crystal	space group	case	method	theoretical Eg [eV]	measured
Cd₃S₃TeZn	P3m1	(11-20) slab, 6.2 Å film	r²SCAN	2.25	-
Al₆CuNi₂Rh₃	C2/m	(001) slab, 18.7 Å film	r²SCAN	0.00	-
ILi₂O₆Y	R-3	-	HISS	6.08	-
IrPtB4	Pmm2	-	r²SCAN	0.00	-
CoNi2CuPt	C2	-	r²SCAN	0.00	-
MoNbTi	P3m1	-	HSE06	0.00	-
CuGeNO	Pmc2₁	(010) slab, 13.5 Å film	HSE06	2.05	-
PtS2	R-3m	-	r2SCAN+D3(BJ)	0.96	PtS2 (P-3m1): band gap 0.95 eV (layer-type structure)